Computed values

formula & symmetry & case & theory & remark & on-site force constant of Sr along the softest direction [eV/Å²] & Sr self-force constant in the principal direction of intermediate stiffness [eV/Å²] & on-site IFC of Sr (stiffest axis) [eV/Å²] \\
\hline
rhombohedral indium gallium zinc oxide (ZnInGaO$_4$) & R3m & substitutional Sr impurity at the Ga site, ordered approximant, net defect charge -1 e & DFT-HSE06 & its small supercell probably lowers the symmetry & 15.1 & 15.2 & 15.3 \\